Simulation summary

EtCp(ads) + O(ads) → cyclo[C(CH2CH2)CHCHCHCH](ads) + OH(ads) on Ir(100) by harmonic transition-state theory on rev-vdW-DF2 (remark: this method missed its lab check on barriers) => common logarithm of the rate constant of the forward reaction in s⁻¹ per site, at 200 °C and unit coverages 3.7, common logarithm of the rate constant of the forward reaction in s⁻¹ per site, at 300 °C and unit coverages 5.1, common logarithm of the rate constant of the forward reaction in s⁻¹ per site, at 400 °C and unit coverages 6.1, log10 of the site-normalized backward rate constant in s⁻¹ at unit coverages, 300 °C 1.8